Simulation summary

Y-doped monoclinic ZrO2 (P21/c) with Y on 6.25% of cation sites and charge-compensating vacancies on 1.56% of O sites, epitaxial constraint: polar phase (001), biaxial strain +1%, orientation of lowest energy for this phase, 1 SQS, Zr30Y2O63
functional: LDA
remark: not checked against measurements
shortest edge length of the pseudo-cubic unit cell: 5.082 Å
pseudocubic lattice parameter bpc, with apc ≤ bpc ≤ cpc: 5.224 Å
longest pseudocubic lattice constant: 5.273 Å

antipolar Pbca phase of HfO2, -2% biaxial strain relative to the polar phase's (111) plane, lowest-energy orientation for this phase
functional: LDA
remark: not checked against measurements
shortest edge length of the pseudo-cubic unit cell: 4.919 Å
pseudocubic lattice parameter bpc, with apc ≤ bpc ≤ cpc: 4.965 Å
longest pseudocubic lattice constant: 5.138 Å

tetragonal (P42/nmc) ZrO2 with Y on 12.5% of the cation sites, Ge on 6.25% of the cation sites and compensating vacancies on 3.12% of the O sites, stress-free, one quasi-random Zr26Y4Ge2O62 cell
functional: HSE06
remark: not checked against measurements; the tetragonal cell is distorted, and is tetragonal only on average
shortest edge length of the pseudo-cubic unit cell: 5.103 Å
pseudocubic lattice parameter bpc, with apc ≤ bpc ≤ cpc: 5.129 Å
longest pseudocubic lattice constant: 5.151 Å